Calculated properties

zinc-blende gallium monoarsenide in F-43m, cubic, B_Ga–V_Ga pair, charge -1, spin 1, about Cs symmetry, nucleus: As with 4 Ga at 2.45 to 2.48 Å, 4.07 Å from the atom with the most spin, mean of 2 alike by HSE06 (remark: the isotropic part lacks core polarization; in a test radical the isotropic part was over 25% off the all-electron value) -> isotropic ⁷⁵As hyperfine coupling a 7.48 MHz, axial ⁷⁵As hyperfine coupling b (A∥ = a + 2b) 8.13 MHz
Zr* on Al-terminated D023-ZrAl3(110), 1.47 nm² cell by rev-vdW-DF2 (remark: not checked against measurements) -> mean formation energy per adsorbate (0.7 per nm², against Zr(s)) 0.55 eV, mean formation energy per adsorbate (9.5 per nm², against Zr(s)) 0.12 eV, mean formation energy per adsorbate (10.9 per nm², against Zr(s)) 0.11 eV, mean formation energy per adsorbate (13.6 per nm², against Zr(s)) 0.12 eV, mean formation energy per adsorbate (16.3 per nm², against Zr(s)) 0.19 eV
Mn at the Σ13 (31-40)[0001] STGB in hcp Ru, substituting on the most open Ru site, one solute atom per 0.83 nm² by r2SCAN (remark: this method missed its lab check) -> segregation energy from a substitutional site in bulk Ru (negative if bound) -0.53 eV
platinum monosilicide (PtSi) in Pnma, orthorhombic, C at a vacancy of Pt near Pt on Si's site by r²SCAN + defect scattering theory (remark: not checked against measurements; the crystal distorts easily, so it may depend on the cell; may depend on the cell's size) -> residual resistivity in the dilute limit (averaged over directions) 63.0 μΩ cm per at.%
bare Rh(111) substrate, ordered monolayer of the carboxylic acid C7H6O2 (R-COOH → RCOO* + ½ H2, R = phenyl), 4.02 molecules per nm², 2 per cell by rev-vdW-DF2 -> mean number of bonds to the surface 2 per molecule, mean bond length from the molecule's O to the surface's Rh 2.08 Å
phosphorus grain boundary diffusion in fcc iridium at the Σ9 (221)[1-10] symmetric tilt GB by PBEsol (remark: the same calculation in r2SCAN missed its lab check) -> segregation energy from its most stable site in bulk Ir (negative if bound) -2.01 eV
gaseous SeH(OMe), name: hydrido(methoxo)selenium by G0W0@ωB97X-D3(BJ)//ωB97X-D3(BJ) -> binding energy of occupied level 7 (counted from the highest, with levels of like energy grouped) 16.4 eV
amorphous In-Zn oxide (In:Zn = 1:2), O atom (bonded to 2 In and 2 Zn; to 1 In and 3 Zn without the defect; 3.03 Å from the defect) at an O vacancy with one H 3.9 Å away (charge -1; as H on metal; the missing O was bonded to 1 In and 3 Zn; the metals nearest to the vacant site are In at 1.7 Å, Zn at 1.8 Å, In at 2.4 Å, In at 2.5 Å and Zn at 3.2 Å) by r2SCAN (remark: such values missed their lab check; a learned potential made the glass; it may ionize in a larger cell; metals trap two of the electrons, and in HSE06 such forms are almost never as stable as charge +1; includes a lasting rearrangement of the glass) -> quadrupole coupling C_Q of ¹⁷O 2.75 MHz, field-gradient asymmetry η 0.58
wurtzite ZnO, K on Zn's site, charge 0, spin 1/2, about Cs symmetry, nucleus: Zn with 4 O at 1.95 to 1.98 Å, 3.32 Å from the atom with the most spin by HSE06 (remark: the isotropic part lacks core polarization) -> isotropic ⁶⁷Zn hyperfine coupling a -2.33 MHz, axial ⁶⁷Zn hyperfine coupling b (A∥ = a + 2b) 0.09 MHz
ordered Hf0.5Zr0.5O2 in P-1, triclinic, Pd_i, an ordered alloy by r²SCAN with HSE06 band edges (remark: a lower state may be missing; less sure for a partly filled d or f shell; an unsure finite-size correction; the host's gap may be too narrow) -> transition level above valence band (+3/+2) 0.52 eV, transition level below conduction band (+3/+2) 4.86 eV
amorphous GaZnO_x (Ga/Zn = 1/2), Ga atom (bonded to 4 O; 3.03 Å from the defect) at an O vacancy holding two H (charge +2; as one H on metal and a hydroxyl; the missing O was bonded to 1 Ga and 3 Zn; nearest metals Zn at 1.7 Å, Zn at 2.0 Å, Zn at 2.9 Å, Ga at 3.0 Å and Zn at 3.1 Å) by LAK on r²SCAN geometries (remark: such values missed their lab check; a learned potential made the glass; includes a lasting rearrangement of the glass) -> quadrupole coupling C_Q of ⁷¹Ga 16.4 MHz
amorphous In-Ga-Zn oxide (In:Ga:Zn = 1:4:1), Zn atom (bonded to 4 O; 3.67 Å from the defect) at an O vacancy (charge +2; the missing O was bonded to 2 In and 1 Ga; nearest metals In at 2.3 Å, Ga at 2.7 Å, In at 2.8 Å, Ga at 3.1 Å and Ga at 3.3 Å) by LAK on r²SCAN geometries (remark: such values missed their lab check; a learned potential made the glass) -> quadrupole coupling C_Q of ⁶⁷Zn 27.9 MHz
amorphous Al3O3N with one added Ti atom, mean over cells' lowest sites by r2SCAN (remark: not checked against measurements; a learned potential made the glass) -> transition level above valence band (+4/+3) 1.66 eV, transition level above valence band (+3/+2) 1.93 eV
sapphire (aluminum(III) oxide), N_O–Cu_i pair, charge +1, spin 1/2, about C1 symmetry by r²SCAN on HSE06 geometries -> net spin on all the Al atoms 0.01 electrons, net spin on all the Cu atoms 0.56 electrons, net spin on all the N atoms 0.20 electrons, net spin on all the O atoms 0.23 electrons
rock-salt magnesium monoxide, Sb_Mg, charge -1, no free-carrier scattering, 1e20 defects/cm³ by r²SCAN + T-matrix and Boltzmann transport (remark: this method missed its lab check on dopants that give free carriers; the defect's scattering is probably a little low; may not be converged in the phonon mesh) -> reduction of the lattice thermal conductivity at 300 K 55 %, added thermal resistivity at 300 K 22 m K/kW
aqueous conversion of [Te(HO2)(OH)3] (seesaw, singlet, ligand bound by 1 O, protonated at O) to [TeO(HO2)(OH)] (trigonal pyramidal, singlet, ligand bound by 1 O, protonated at O), balanced by liquid water; ligand, in any protonation state: peroxide by ωB97M-V/SMD//B3LYP-D4 with no outer waters (remark: not checked against measurements) -> standard Gibbs energy change at 25 °C 4.8 kJ/mol